First-principles data

Calculations on B4N3P (space group Imm2) with GFN1-xTB (tight binding) yield a volume of 10 Å³/atom.